Computed values

the aqueous conversion of [HfF3(OH)2(H2O)]⁻ (octahedral, singlet) to [HfF3(OH)2(H2O)2]⁻ (pentagonal bipyramidal, singlet), balanced by liquid water by PBE0-D3(BJ)/SMD//B3LYP-D4 with no outer waters (remark: not checked against measurements) -> standard Gibbs energy change at 25 °C 36.1 kJ/mol
clean (0001) facet of Ru, NH3 adsorbed on a full inhibitor layer of bis(dimethylamino)dimethylsilane (bound by SiMe2(NMe2)2 → SiC6H17N2* + ½ H2; 1.9 per nm²), lateral cell area: 1.57 nm² by transition-state theory on r2SCAN+rVV10 (remark: this method missed its lab check on layers' densities and losses; the reference surface relaxed to a lower form) -> Arrhenius activation energy of molecular desorption (250 °C) 0.43 eV, log10 of the prefactor of molecular desorption in s⁻¹ (250 °C) 16.3, log10 of the rate constant of molecular desorption in s⁻¹ (150 °C) 11.2, log10 of the rate constant of molecular desorption in s⁻¹ (250 °C) 12.2, log10 of the rate constant of molecular desorption in s⁻¹ (350 °C) 12.8